Task: estimate the HSE06 result for NiGe5As4 (No. 82).
Answer: total magnetic moment per atom 0.0 μB per atom

Q: What does r²SCAN give for CaNd3Te4 (No. 139) (remark: 4f moments left out)?
A: The total magnetic moment per atom is 0.0 μB per atom.

Q: What does r2SCAN+rVV10 give for ZnIn5N6 (No. 157)?
A: The total magnetic moment per atom is 0.0 μB per atom.

Q: What does r²SCAN give for In3S4 (No. 220)?
A: The total magnetic moment per atom is 0.0 μB per atom.

Task: estimate the r²SCAN result for TaSb2 (No. 12).
Answer: total magnetic moment per atom 0.0 μB per atom

Q: What does r2SCAN+rVV10 give for NaTe2 (No. 139)?
A: The total magnetic moment per atom is 0.0 μB per atom.

Task: estimate the r²SCAN result for Ba6PdTi2O11 (Immm).
Answer: total magnetic moment per atom 0.0 μB per atom

Task: estimate the r²SCAN result for CaSc4B4ON2 (No. 156).
Answer: total magnetic moment per atom 0.0 μB per atom

Task: estimate the r2SCAN+U result for TaVO4 (No. 109).
Answer: total magnetic moment per atom 0.3 μB per atom

Q: What does r²SCAN give for Ta9W (No. 123)?
A: The total magnetic moment per atom is 0.0 μB per atom.

Q: What does r²SCAN give for ordered Sr0.25Ca0.75SnO3 (No. 6)?
A: The total magnetic moment per atom is 0.0 μB per atom.

Q: What does r²SCAN give for Ti2NbB6 (No. 12)?
A: The total magnetic moment per atom is 0.0 μB per atom.

Task: estimate the GGA-PBEsol result for InGeTe2 (No. 123).
Answer: total magnetic moment per atom 0.0 μB per atom

Q: What does r2SCAN+rVV10 give for SrZn2Sb2 (No. 164)?
A: The total magnetic moment per atom is 0.0 μB per atom.

Q: What does r²SCAN give for In3Ge(PF6)3ClF (P1)?
A: The total magnetic moment per atom is 0.0 μB per atom.

Q: What does r2SCAN+rVV10 give for Pt3S4 (Cmmm)?
A: The total magnetic moment per atom is 0.0 μB per atom.

Q: What does revTPSS give for TaV2Si6 (No. 21)?
A: The total magnetic moment per atom is 0.0 μB per atom.

Q: What does r2SCAN+rVV10 give for Cs7AgPb8 (No. 205)?
A: The total magnetic moment per atom is 0.0 μB per atom.

Task: estimate the r2SCAN+rVV10 result for HgSn2Se3 (No. 15).
Answer: total magnetic moment per atom 0.0 μB per atom

Q: What does rev-vdW-DF2 give for LaTbSbS (No. 160) (remark: 4f moments left out)?
A: The total magnetic moment per atom is 0.0 μB per atom.

Q: What does r²SCAN give for Hf4C3N (No. 221)?
A: The total magnetic moment per atom is 0.0 μB per atom.

Q: What does r²SCAN give for YTh2H6 (No. 189)?
A: The total magnetic moment per atom is 0.0 μB per atom.

Task: estimate the r2SCAN+rVV10 result for CuAu-ordered In0.5Ga0.5P.
Answer: total magnetic moment per atom 0.0 μB per atom

Task: estimate the r²SCAN result for Ag2CdSnSe4 (No. 82).
Answer: total magnetic moment per atom 0.0 μB per atom

Task: estimate the r²SCAN result for Tl2ZrSe3 (No. 11).
Answer: total magnetic moment per atom 0.0 μB per atom

Task: estimate the r2SCAN+rVV10 result for AgBe2AlTe4 (I-4).
Answer: total magnetic moment per atom 0.0 μB per atom

Q: What does r²SCAN give for Cs5SnP3 (No. 12)?
A: The total magnetic moment per atom is 0.0 μB per atom.

Task: estimate the r²SCAN result for Mg2InB2 (P-6m2).
Answer: total magnetic moment per atom 0.0 μB per atom

Q: What does r²SCAN give for Re6RuOs (No. 187)?
A: The total magnetic moment per atom is 0.0 μB per atom.

Task: estimate the r²SCAN result for Sc8O7 (No. 225).
Answer: total magnetic moment per atom 0.0 μB per atom

Q: What does r²SCAN give for orthorhombic antiperovskite Ca3GeO (No. 62)?
A: The total magnetic moment per atom is 0.0 μB per atom.

Q: What does r²SCAN give for BaAg4Cd (P-6m2)?
A: The total magnetic moment per atom is 0.0 μB per atom.